When Na-site Zn in NaBeAs (space group P63/mmc) (1 in 8) is calculated with rev-vdW-DF2, the calculated HOMO-LUMO gap is 0.000 eV.

When Al-site Ir in MAX-phase Cr2AlC (1 in 8) is calculated with HSEsol, the DOS within ~0.4 eV of EF is 0.278 states/eV per atom, the spin polarization ratio near the Fermi energy is -7.15 %, the total spin magnetic moment of the cell is 24.58 μ_B and the maximum local spin moment is 2.149 μ_B.

We ran PET-OMAD-S (machine-learned potential) on Hf3Ti3CuTe2 (space group P-62m) and found that its C44 is 56.94 GPa, its highest Γ-point phonon frequency of the simulation cell is 242.8 cm-1, its ΔE_mix vs. P-62m Hf6CuTe2 and P-62m Ti6CuTe2 is 56.34 meV atom⁻¹, its ν (Hill average) is 0.310, its polycrystalline longitudinal sound velocity is 4.404 km/s and its speed of sound (shear waves, polycrystal) is 2.311 km/s.

When Hg2SeS (space group P21/m) is calculated with rev-vdW-DF2, the mean atomic volume is 26.1 Å³ per atom.

When the (100) surface plane of ScPtAg (space group P4/nmm) (8.7 Å film) is calculated with HSEsol+SOC, the calculated bandgap energy is 0.00 eV.

We ran r2SCAN meta-GGA on the (101) surface of NbRu3Ge2 (space group P4/mmm) (8.6 Å film) and found that its DOS within ~0.2 eV of EF is 0.572 states/eV per atom.

We ran r2SCAN meta-GGA on a neutral Au vacancy in Mn2AuC (space group P63/mmc) (32-atom cell, from the pure elements) and found that its ΔEf is 1.41 eV.

When TaNbO5 (space group Cm) is calculated with DFT (PBEsol), the bulk modulus B0 is 64 GPa.